r2SCAN+rVV10 + transition-state theory with a kT/h prefactor gives an O vacancy near the interface of Al-doped HfO2/SiO2 on Si(001) (0.8 Å into the amorphous SiO2 from interface 2, the first interface of SiO2 with HfO2, total charge 0, reaction: Si-Si + HF → Si-F + H-Si) (remark: one path at one site in one model; may include a change elsewhere in the stack; not checked against measurements) a log10 of the zero-point-energy-corrected forward reaction frequency in Hz (s⁻¹) at 125 °C of 3.5, a log10 of the zero-point-energy-corrected forward reaction frequency in Hz (s⁻¹) at 400 °C of 7.6, a log10 of the backward rate constant in s⁻¹, including ZPE correction, at 125 °C of -15.7 and a log10 of the backward rate constant in s⁻¹, including ZPE correction, at 400 °C of -3.8.
r2SCAN predicts that La at an Hf site in a-Hf₄₁Si₁₁N₄₈ (mean of the per-site values) (remark: a learned potential made the glass) has a Bader partial charge of lanthanum of 1.67 e, a QTAIM atomic volume of La of 18.8 Å3, a La magnetic moment of 0 μB and a nearest-neighbor distance of La of 2.37 Å.
rev-vdW-DF2 predicts that the band of the antisymmetric C-H stretch of CH3 bonded to Ga (4 modes per cell) at the reacting site after the step GaMe3 → GaMe2* + Me* on clean Ru(0001) surface (slab model with a cell area of 1.0 nm²) (remark: the product may have lower forms) has an average bond length for the stretching mode of 1.101 Å.
HSE06 gives a nearest-neighbor Ge_Y–Si_Y pair in bixbyite yttria (charge +1, spin 1/2, on the Y site with 6 O at a mean 2.28 Å and the Y site with 6 O at a mean 2.28 Å, about C1 symmetry, nucleus: O with 1 Ge at 1.85 Å and 3 Y at 2.36 to 2.48 Å, 1.85 Å from the atom with the most spin) (remark: this charge is never the stable one) an oxygen-17 hyperfine interaction tensor eigenvalue closest to zero of -19.9 MHz, an intermediate-magnitude principal value of the ¹⁷O hyperfine tensor of -20.2 MHz, a ¹⁷O principal hyperfine coupling constant (largest in magnitude) of -47.8 MHz and a core correction A1c to the ¹⁷O Fermi-contact hyperfine coupling of 6.96 MHz.
DD-r2SCAN predicts that Tc_Ti in rutile titanium dioxide (spin magnetic moments of 0 and 1 μB in charge states +3 and +2, respectively) (remark: depends on the cell's size) has an ε(3+/2+) − Ev of 1.07 eV and an Ec − ε(3+/2+) of 2.40 eV.
PBEsol gives wurtzite ZnO with Ga on 12.5% of the cation sites and compensating vacancies on 6.25% of the cation sites (stress-free, one quasi-random Zn39Ga6O48 cell) a unit-cell dimension a of 3.234 Å and a lattice parameter c of 5.182 Å.
RPBE on r2SCAN geometries predicts that dissolved V in nickel monoaluminide (NiAl) (Pm3̄m) (chemical-potential range limited by precipitation of the pure elements or by vacancies forming spontaneously, without other compounds as competing phases) (remark: the same calculation in r2SCAN missed its lab check; this route is in doubt) has an equilibrium activation energy for diffusion by the Ni vacancy mechanism, relative to its most stable site (Ni-rich limit) of 5.06 eV and a Q (V_Ni mechanism, equilibrium, Al-rich, from the most stable site) of 2.38 eV.
HSE06 predicts that an O vacancy with added 2 F near the interface of SiO2 on Si0.5Ge0.5(001) strained to Si (0.3 Å from interface 1 on the Si₀.₅Ge₀.₅ side) (remark: one site in one model; not checked against measurements) has a binding energy (positive if bound) relative to 2 separate atoms of interstitial F 8.4 Å into the Si0.5Ge0.5 (Fermi level at the VBM of Si0.5Ge0.5) of 3.82 eV, a binding energy (positive if bound) relative to 2 separate atoms of interstitial F 8.4 Å into the Si0.5Ge0.5 (Fermi level at mid-gap of Si0.5Ge0.5) of 4.52 eV and a binding energy (positive if bound) relative to 2 separate atoms of interstitial F 8.4 Å into the Si0.5Ge0.5 (Fermi level at the CBM of Si0.5Ge0.5) of 3.78 eV.
PBEsol predicts that diffusion of Zn along the Σ3 (112) symmetric tilt grain boundary with a [11̄0] tilt axis in bcc Mo (remark: the same calculation in r2SCAN missed its lab check) has a diffusion activation energy along [11̄0], including any defect formation of 3.98 eV, a diffusion activation energy along [111̄], including any defect formation of 3.79 eV, an activation energy difference relative to bulk diffusion, along the easiest direction of -0.39 eV and a minimum Qgb plus segregation energy, relative to lattice diffusion of -0.55 eV.
rev-vdW-DF2 gives an ordered monolayer of the phosphonic acid C11H23O3P (R-PO(OH)2 → RPO3H* + H*, R = undec-10-enyl, H* on a surface anion) on unmodified ZrO₂(1̄11) in the monoclinic phase (remark: not checked against measurements; a small difference, which magnifies errors; at one density or more, a proton has passed between the heads, so the equation gives their average form; at one density or more, protons moved, so the layer isn't quite the equation's product) a reaction energy per additional molecule as coverage goes from 2.25 to 4.51 nm⁻² (negative if favourable) of -2.3 eV.
harmonic transition-state theory on optB88-vdW//rev-vdW-DF2 predicts that the reaction CO* → C* + O* on Al-terminated RuAl(100) precovered with 11.2 CO per nm² (1.07 nm² cell) (remark: the same calculation in rev-vdW-DF2 missed its lab check on clean surfaces' barriers; an adsorbed state may be short-lived; the layer rearranges into a higher form than its reference, and a lower one may exist; the surface itself rearranges) has a log10 of the reverse rate constant in s⁻¹ at 300 °C, per site at unit coverages of -0.7.
r2SCAN gives a Ga atom (bonded to 4 O; 3.79 Å from the defect) at an O vacancy holding one H (charge +1; as H on metal; the missing O was bonded to 3 Ga; nearest metals Ga at 1.9 Å, Ga at 2.0 Å, Ga at 2.3 Å, Ga at 3.4 Å and Ga at 3.4 Å) in amorphous Ga-Zn-O with Ga:Zn = 5:1 (remark: not checked against measurements; a learned potential made the glass; without the cell's charged background, about 0.2 eV higher per unit of positive charge; with the core hole its sign may differ) an initial-state Ga 1s core-level binding energy shift relative to the Ga average in the defect-free film of -0.16 eV and an initial-state Ga 1s core-level binding energy shift relative to the same atom in the defect-free structure of 0.00 eV.